| Formula | Symmetry | Method | Total magnetic moment per atom [μ_B/atom] |
|---|---|---|---|
| CaGaSn | P63/mmc | rev-vdW-DF2 | 0.00 |